DFT results

Task: estimate the rVV10 result for Cl substituting for S (site 6 of 7) in TiMo3S7Se (Pm) (1 in 28).
Answer: substitution energy -0.9 eV

Task: estimate the r2SCAN result for the (101) surface of CaFe2Si2 (I4/mmm, #139) (10.8 Å slab).
Answer: density of states within about 0.2 eV of the Fermi level 0.344 states/eV per atom, spin polarisation near the Fermi level 27.95 % and largest spin moment on one atom 2.270 μB

Task: estimate the PET-OMat-S (machine-learned potential) result for TaTi4C5 (I4/m, #87).
Answer: formation energy -0.9 eV/atom

Task: estimate the r²SCAN+rVV10 result for the (110) surface of RuFeIrSi (F-43m) (4.2 Å film).
Answer: density of states within about 0.2 eV of the Fermi level 0.701 states/eV per atom, spin polarisation near the Fermi level 4.95 % and largest spin moment on one atom 3.398 μB

Q: What does HSE06 give for the (010) surface of IrSi (P2_1/c, #14) (11.4 Å slab)?
A: The density of states within about 0.2 eV of the Fermi level is 0.190 states/eV per atom.

Task: estimate the PBEsol result for Nb5VCr2 (C2, #5).
Answer: longitudinal speed of sound in a polycrystal 5.406 km/s, transverse speed of sound in a polycrystal 2.045 km/s and elastic Debye temperature 277.6 K

Q: What does PBEsol give for Pd7Cu4In (P-1, #2)?
A: The density of states within about 0.4 eV of the Fermi level is 0.634 states/eV per atom, the shear modulus (Hill average) is 52.85 GPa, the Young's modulus (Hill average) is 144.3 GPa, the Poisson's ratio (Hill average) is 0.365, the longitudinal speed of sound in a polycrystal is 4.755 km/s and the transverse speed of sound in a polycrystal is 2.190 km/s.

Task: estimate the HSE06 result for a neutral Ir-on-Mg antisite in MgIrRhAl (F-43m) (32-atom cell).
Answer: density of states within about 0.4 eV of the Fermi level 0.248 states/eV per atom

Q: What does vdW-DF-C09 give for In at the Ag position in Ag2Cu3Al8 (Cmmm, #65) (1 of 4 replaced) (remark: doubtful: it includes the strain energy of another functional's geometry)?
A: The substitution energy is 1.1 eV.

Task: estimate the HSE06 result for Nb at the Te position in Li2SiTeO6 (R3, #146) (1 of 7 replaced).
Answer: lattice constant a 4.898 Å, lattice constant c 14.30 Å, mean distance from the doped site to its 6 nearest neighbours 1.966 Å and change in volume per atom 0.234 %

Task: estimate the r2SCAN result for InGa2AlN2P2 (P1).
Answer: volume 16 Å³/atom

Q: What does PBEsol give for In at the Sb position in CaPt5Sb (P-1, #2) (1 of 6 replaced)?
A: The mean distance from the doped site to its 4 nearest neighbours is 2.672 Å and the change in volume per atom is 0.079 %.

Task: estimate the r²SCAN+SOC result for the (100) surface of MgAuCu2 (I4/mmm, #139) (5.8 Å slab) (remark: doubtful: the k-mesh, or the interpolation on it, may be too coarse).
Answer: work function 4.2 eV

Q: What does PBEsol give for neutral Mg on the Cu site (site 3 of 3) in Mg4IrCu3 (P4/mmm, #123) (simulation box of 32 atoms)?
A: The density of states within about 0.4 eV of the Fermi level is 0.377 states/eV per atom.

Q: What does PBEsol give for the (110) surface of AuNiSb (F-43m) (10.6 Å film)?
A: The work function is 4.9 eV.

Task: estimate the PBEsol result for Nb10CuRh (C2/m, #12).
Answer: density of states within about 0.4 eV of the Fermi level 0.938 states/eV per atom, shear modulus (Hill average) 60.13 GPa, Young's modulus (Hill average) 163.3 GPa, highest zone-centre vibration of the computed cell 248.7 cm⁻¹, Poisson's ratio (Hill average) 0.358 and longitudinal speed of sound in a polycrystal 5.470 km/s

Q: What does PBEsol+DMFT give for A15 Mo3Sn?
A: The largest lasting moment of a d shell in the paramagnet is 0.080 μB and the largest instantaneous moment of a d shell is 1.767 μB.

Task: estimate the HSE06+BSE result for Mg2HfTiO6 (R3, #146).
Answer: binding energy of the lowest direct exciton 1.047 eV, energy of the lowest bright exciton 4.330 eV and refractive index at 589 nm with excitons 2.145

Task: estimate the MS-PBEl result for In at the Se position in plumboselite (Pb3SeO5) (Cmc2_1, #36) (1 of 4 replaced) (remark: doubtful: it includes the strain energy of another functional's geometry).
Answer: substitution energy 0.8 eV

Q: What does PET-OMAD-S (machine-learned potential) give for neutral interstitial Te in MgCd2Se2Te (P3m1, #156) (24-atom supercell, referenced to the pure elements)?
A: The formation energy is 1.9 eV.

Task: estimate the WC result for P at the O position (next to 1 Mg and 2 Mo) in wolframite-type MgMoO4 (with 12.5% phosphorus).
Answer: net spin moment of the cell 1 μB and largest spin moment on one atom 0.629 μB

Task: estimate the r2SCAN result for AgCd2AlTe4 (I-42m, #121).
Answer: mean electron effective mass 0.12 m_e

Q: What does HSE06 give for the (101) surface of Hf5AlPb2 (I4/mcm, #140) (4.9 Å slab)?
A: The density of states within about 0.2 eV of the Fermi level is 0.694 states/eV per atom.

Q: What does rev-vdW-DF2 give for Cu at the Au position (site 2 of 2) in ScRhAu2 (I-4m2, #119) (1 of 16 replaced)?
A: The density of states within about 0.4 eV of the Fermi level is 0.502 states/eV per atom.